## underdense amorphous InGaZnO4 of density 5.24 g/cm³, Ga atom (bonded to 4 O; 3.91 Å from the defect) at interstitial H (charge -1; as H on metal; nearest metals Zn at 1.6 Å, Zn at 1.8 Å, Zn at 3.3 Å, Ga at 3.4 Å and Ga at 3.7 Å)
DFT-r2SCAN results
remark: not checked against measurements; a learned potential made the glass; usually not the lowest form at this charge; without the cell's charged background, about 0.2 eV higher per unit of positive charge; with the core hole its sign may differ
initial-state ΔBE(Ga 1s) vs. the Ga mean in the defect-free film: -0.41 eV
defect-induced initial-state shift in the Ga 1s binding energy of the same atom: -0.05 eV

## amorphous InGaZnO_x (In/Ga/Zn molar ratio 3/2/1), O vacancy holding one H (charge 0; as H on metal; the missing O was bonded to 1 In, 2 Ga and 1 Zn; nearest metals In at 1.8 Å, Ga at 2.0 Å, Zn at 2.2 Å, Ga at 2.5 Å and Ga at 3.5 Å)
DFT-r2SCAN results
remark: not checked against measurements; a learned potential made the glass; it may ionize in a larger cell; this form is never the stable one in HSE06
standard deviation of the complete electron paramagnetic resonance line shape from hyperfine coupling to indium, gallium and hydrogen nuclei: 141.4 mT
square root of the second central moment of the full EPR spectrum due to In, Ga and H hyperfine interactions without the nucleus contributing most: 50.4 mT
unpaired-spin participation ratio relative to the cell size (about 170 atoms): 0.054